When a (001) slab of TiPdP (thickness t ≈ 11 Å (ordered-cell indices), V substitution at the outermost Ti sites) is calculated with SOGGA, the computed band gap is 0.00 eV.

We ran HSE on a Sr4Ag(001) slab in #87 (6.0 Å thick film) and found that its computed band gap is 0.00 eV.

We ran LDA on Pb2CdSSe2 in #107 and found that its computed band gap is 0.00 eV.

When Pb3SnTeSSe2 in #12 is calculated with TPSSh, the computed band gap is 0.56 eV.

We ran HSE on the (100) surface of WVO4 in P-421m (9.4 Å film) (remark: doubtful) and found that its computed band gap is 0.79 eV.

When KTlSe2 in I4/mcm is calculated with r²SCAN, the computed band gap is 1.36 eV.

We ran HSE on KAgSe in P4/nmm and found that its computed band gap is 1.37 eV.

When a FrK2CrO4(100) slab in #121 (12.7 Å thick film) is calculated with HSE, the computed band gap is 2.06 eV.

When HfH2S2 in #12 is calculated with LDA, the computed band gap is 0.78 eV.

We ran r2SCAN+rVV10 on the (100) surface of TiPdNiAu in I-4m2 (9.6 Å film) and found that its computed band gap is 0.00 eV.

When Hf3NbC2Si2 in #156 is calculated with HSE, the computed band gap is 0.00 eV.

We ran DD-RSH-CAM on Sr2Y2O5 in #12 and found that its computed band gap is 6.14 eV.

We ran BEEF-vdW on the (100) surface of Ti4Co in I4/m (14.0 Å film) and found that its computed band gap is 0.00 eV.

We ran HISS+SOC on Ta2Re2W3 in #8 and found that its computed band gap is 0.00 eV.

When a sheet of ThNI in P4/nmm (3 layers) is calculated with HSE06+D3(BJ), the computed band gap is 3.78 eV.

We ran r2SCAN-L on Mg2RuGa in #194 and found that its computed band gap is 0.00 eV.